Calculated properties

## HfO6SnZn2 (space group R3), +0.5% [11-20] uniaxial strain
PBEsol results
strain energy: 0.173 meV/atom
uniaxial stress (tension positive): 1.112 GPa

## ferroelectric LiTaO3 (space group R3c), +1% uniaxial strain along [11-20], other dimensions held
LDA results
m_e*: 0.90 m_0

## ClO8Pb2Se2V (space group P21), 2 GPa
HSE06 results
calculated minimum direct energy gap: 2.361 eV

## BiSbTe3, two-dimensional structure
PBE0@PBE results
remark: doubtful
VBM depth below vacuum: 5.56 eV

## ordered Ge0.75Si0.25O2 (space group C2/m), +0.75% [100] uniaxial strain
PBEsol results
mean atomic volume: 9.1 Å³ per atom

## La2Au3Sb (space group Pmm2), +0.5% biaxial strain in the (001) plane
PBE results
unit-cell edge length a: 4.009 angstrom
lattice parameter b: 4.657 angstrom
cell length c: 8.401 angstrom
mass per unit volume: 10.49 g cm⁻³
average distance from each atom to its closest neighbor: 2.938 angstrom
minimum distance from Sb to its nearest neighbors: 2.747 angstrom

## trigonal As2Mg3
PBEsol+D3(BJ) results
calculated E_gap: 0.83 eV
lab value: As2Mg3 (cubic, Ia-3): band gap 2.6 eV

## Al4Sr (space group I4/mmm), under biaxial strain of +3% in the (110) plane
PW91 results
mean atomic volume: 23.5 Å³ per atom

## SnSi3Ge4 (space group Amm2)
PBE results
distance from Ge to its farthest first-shell neighbor: 2.611 angstrom

## ScGaSb2 (space group P3m1)
PBE results
harmonic mean of the directional hole effective masses: 0.229 m_0

## Sr2RuNbO6 (space group I4/m), -3% biaxial strain in the (001) plane
SevenNet-l3i5 (machine-learned potential) results
mean atomic volume: 12.6 Å³ per atom

## AlMo2W (space group P2/m), under biaxial strain of +0.8% in the (100) plane
r2SCAN results
distance from W to its farthest first-shell neighbor: 2.741 angstrom
ε_zz (z normal to the (100) plane): -0.577 %